Simulation summary

Q: What does r2SCAN give for monoclinic LiSr2MgSn2 [P21/c]?
A: The volume is 29 Å³ per atom.

Task: estimate the r²SCAN+U result for triclinic Na2Cu5Si4O14 [P-1].
Answer: calculated band gap 2.4 eV

Task: estimate the r2SCAN result for cubic V6FeGa [Pm-3].
Answer: net moment 0.1 μB per atom

Q: What does r²SCAN+rVV10 give for the (0001) surface of Sc4Au3Al [R-3m]?
A: The surface energy is 1.6 J/m².

Q: What does HSE06 give for cubic Sc3VO6 [Ia-3]?
A: The calculated least direct gap is 3.17 eV.

Task: estimate the r²SCAN+rVV10 result for orthorhombic CdC2N4H8S2Br2(001) [Pnma].
Answer: surface energy 0.2 J/m²

Q: What does r2SCAN give for cubic Sr16HfGe15O48(100) [Fm-3m]?
A: The surface energy is 1.2 J/m².

Q: What does r²SCANh give for monoclinic Bi24InGa7O48 [Cm] (remark: with spin-orbit coupling)?
A: The energy above competing phases is 92 meV/atom.

Task: estimate the r²SCAN+rVV10 result for orthorhombic BaSrTa2O7 [Immm].
Answer: energy of formation -3.4 eV per atom

Experiment gives FeSn2 (tetragonal, I4/mcm) an ordered moment of 1.6 μB (for Fe, neutron diffraction).
Task: estimate the r2SCAN result for orthorhombic iron distannide [Fddd].
Answer: largest atomic moment 2.66 μB, magnetisation 0.46 T, size of the spin polarisation at Fermi level 1 % and lead of parallel spins over the best other order 42 meV per magnetic atom

Experimentally, WSe2 (P63/mmc) has a density of 9.2 g/cm³ and a cohesive energy of 5.13 eV per atom (heats of formation).
Task: estimate the r²SCAN+rVV10 result for 2H-WSe2 [P63/mmc].
Answer: density 9.15 g/cm³, energy above competing phases -614 meV/atom and cohesive energy 5.21 eV/atom

Task: estimate the r2SCAN result for monoclinic Gd12Nb3AsO28 [C2/m].
Answer: volume 13 Å³ per atom

Task: estimate the r²SCAN+rVV10 result for cubic TiTc2Sb(311) [Fm-3m].
Answer: surface energy 2.4 J/m²

Q: What does r2SCAN give for orthorhombic lithium thioantimonate [Pmn21]?
A: The calculated band gap is 2.6 eV.

Task: estimate the r2SCAN result for hexagonal Ta5N6(10-12) [P63/mcm] (remark: on (10−12), O next to Ta, H to N).
Answer: energy of H2O's fragments side by side in r2SCAN -1.71 eV

Task: estimate the r²SCAN+rVV10 result for monoclinic SrAg3As2 [C2/m].
Answer: volume 21 Å³ per atom